Within DFT (r2SCAN), a Ga atom (neighbours O at 1.79, 1.83 and 1.89 Å; H at 1.58 Å; nearest metal Zn at 2.90 Å; 1.58 Å from the defect) at interstitial H (charge -1; as H on metal; nearest metals Ga at 1.6 Å, Zn at 2.0 Å, Ga at 2.7 Å, Ga at 2.8 Å and Zn at 3.0 Å) in amorphous InGaZnO₄ cooled from the melt at 3 K/ps (remark: such values missed their lab check; a learned potential made the glass; usually not the lowest form at this charge) is found to have a NQCC C_Q for Ga-71 of 20.9 MHz and an EFG asymmetry parameter η of 0.88.